Computed values

Calculations on tetragonal rutile stannic oxide with r²SCANh yield a formation energy from the elements of -1.9 eV/atom. Experimentally, it has a formation enthalpy of -580.7 kJ/mol (tetragonal, 298 K).
With GGA-PBE, we obtain for Sr2ScTaO6 [I4/m, no. 87] a formation energy from the elements of -3.2 eV/atom.